Simulation summary

| Formula | Symmetry | Case | Theory | Remark | Result |
|---|---|---|---|---|---|
| Sn$_4$Cu$_{11}$Ni | Pmm2, orthorhombic | neutral tin antisite on the copper site (site 1 of 6), 32-atom cell | HSE06 hybrid DFT | - | density of states within about 0.4 eV of the Fermi level 0.214 states/eV per atom |
| NiRhVTa$_5$ | Pmm2, orthorhombic | - | r2SCAN meta-GGA | - | density of states within about 0.4 eV of the Fermi level 0.814 states/eV per atom; shear modulus (Hill average) 105.6 GPa; Young's modulus (Hill average) 273.7 GPa; energy of mixing from V6RhNi and Ta6RhNi in the Pm-3 structure 25.27 meV/atom; Poisson's ratio (Hill average) 0.296; longitudinal speed of sound in a polycrystal 5.020 km/s |
| ZnPt$_2$MgSr | I-4m2, tetragonal | neutral zinc antisite on the magnesium site, 25-atom cell | r2SCAN+SOC | - | density of states within about 0.4 eV of the Fermi level 0.344 states/eV per atom |
| InCo$_4$Mn | F-43m, cubic | - | r2SCAN+rVV10 | - | density of states within about 0.4 eV of the Fermi level 0.826 states/eV per atom; spin polarisation near the Fermi level -59.79 %; largest spin moment on one atom 3.814 μB |
| GaNiMgSr | R3m, rhombohedral | neutral gallium antisite on the nickel site, 32-atom cell | HISS | - | density of states within about 0.4 eV of the Fermi level 0.448 states/eV per atom |
| MoPt2-type Pt$_2$W | - | lead atom occupying a tungsten lattice site, 1 in 9 | HSE06 hybrid DFT | - | density of states within about 0.4 eV of the Fermi level 0.394 states/eV per atom |
| L12-ordered PdFe$_3$ | - | - | DFT (PBEsol) | - | density of states within about 0.4 eV of the Fermi level 1.156 states/eV per atom; spin polarisation near the Fermi level -47.79 %; largest spin moment on one atom 2.641 μB; magnetocrystalline anisotropy (positive for an easy axis) 0.000 meV/atom; magnetocrystalline anisotropy per volume (positive for an easy axis) 0.000 MJ/m³; orbital moment of the most magnetic element 0.064 μB |
| Sc2CoNiGa10 | P4/mmm | - | r2SCAN+SOC | - | density of states within about 0.4 eV of the Fermi level 0.309 states/eV per atom |
| NiRh$_5$S$_8$ | I-4m2, tetragonal | neutral rhodium vacancy (4-fold site), 28-atom cell | rSCAN | - | density of states within about 0.4 eV of the Fermi level 0.650 states/eV per atom |
| anti-CdI2-type Ti$_2$O | P-3m1, trigonal | fluorine atom occupying an oxygen lattice site, 1 in 9 | GFN1-xTB (tight binding) | - | density of states within about 0.4 eV of the Fermi level 2.882 states/eV per atom |
| Ni6InSn | P-6m2 | Pd substituting for Ni (site 2 of 2), 1 in 18 | r2SCAN-L | - | density of states within about 0.4 eV of the Fermi level 1.082 states/eV per atom |
| Ir$_8$La$_2$Ca$_2$As$_5$P$_3$ | Imm2, orthorhombic | - | OFR2 | - | density of states within about 0.4 eV of the Fermi level 0.469 states/eV per atom |
| W$_3$Si$_5$C$_8$ | Cm, monoclinic | gallium atom occupying a silicon lattice site (site 5 of 5), 1 in 10 | HSE06 hybrid DFT | doubtful: the cell isn't fully relaxed | density of states within about 0.4 eV of the Fermi level 0.124 states/eV per atom |
| CuAuBa | P-6m2, hexagonal | zinc atom occupying a gold lattice site, 1 in 8 | DFT (PBEsol) | doubtful | density of states within about 0.4 eV of the Fermi level 0.437 states/eV per atom |
| CuIrSc$_2$ | Fm-3m, cubic | neutral scandium antisite on the iridium site, 32-atom cell | HSE06 hybrid DFT | - | density of states within about 0.4 eV of the Fermi level 0.450 states/eV per atom |
| SnIn$_3$Ag$_{10}$Sb$_2$ | Pm, monoclinic | - | HSE06 hybrid DFT | - | density of states within about 0.4 eV of the Fermi level 0.266 states/eV per atom |
| NiHf$_2$P | P2$_1$/m, monoclinic | - | HSE06 hybrid DFT | - | density of states within about 0.4 eV of the Fermi level 0.415 states/eV per atom |
| ZnV$_4$C$_2$S | P-6m2, hexagonal | neutral zinc antisite on the carbon site, 32-atom cell | HISS | - | density of states within about 0.4 eV of the Fermi level 0.392 states/eV per atom |
| ScSrSb | P4/nmm, tetragonal | - | HISS | - | density of states within about 0.4 eV of the Fermi level 0.428 states/eV per atom |
| CuTa$_4$Te$_4$Se$_4$ | F-43m, cubic | - | TM | - | density of states within about 0.4 eV of the Fermi level 0.688 states/eV per atom |
| In$_3$Zr$_2$ | P4/m, tetragonal | - | HSE06 hybrid DFT | - | density of states within about 0.4 eV of the Fermi level 0.395 states/eV per atom |
| Cu$_4$Pd$_7$Ti | P-3m1, trigonal | indium atom occupying a palladium lattice site (next to 4 Cu, 7 Pd and 3 Ti), 3.57% In | HSE06 hybrid DFT | - | density of states within about 0.4 eV of the Fermi level 0.340 states/eV per atom |
| Fe3Co | P4/nmm | - | DFT (PBEsol) | - | density of states within about 0.4 eV of the Fermi level 0.767 states/eV per atom; spin polarisation near the Fermi level -4.63 %; largest spin moment on one atom 2.619 μB |
| YGa3Al2 | P-3m1 | - | HSE06 hybrid DFT | - | density of states within about 0.4 eV of the Fermi level 0.197 states/eV per atom |